{"compound": "tetragonal CaIr₂Ge₂", "space_group": "I4/mmm", "method": "r2SCAN+rVV10", "heat of formation [eV/atom]": -0.7}